## α-cristobalite SiO2(101) with 4.9 F per nm², surface Si atom (bonded to F and 3 O; 1.9 Å below the surface's top heavy atom; one of 4 alike)
PBEsol ΔSCF on r2SCAN+rVV10 geometries results
remark: its lab check passed, but had no case like this
EB(Si 2p3/2) (E_vac = 0, calibrated to one experimental line): 109.77 eV
ΔBE(Si 2p3/2) vs. the substrate peak: 0.26 eV

## H–Si(100)(2×1) with one Si–H bond per dimer atom, surface Si atom (bonded to H and 2 Si, and to O of the adsorbate; 0.1 Å above the adsorbate-free surface's top heavy atom; one of 2 alike) beside reacted H2O2 (split into O (on Si) and H2O (with no bond to the surface)), at a coverage of 0.85/nm²
r2SCAN ΔSCF on r2SCAN+rVV10 geometries results
remark: other products may be lower
binding energy Eb of the silicon 2p3/2 level with respect to the vacuum level of the surface without adsorbates (calibrated to one measured line): 105.10 eV
ΔBE(Si 2p3/2) vs. the substrate peak: 1.25 eV
Si 2p3/2 BE shift from the substrate line (initial-state part only): 0.59 eV
final-state component of the Si 2p3/2 CLS (referenced to the substrate line): 0.66 eV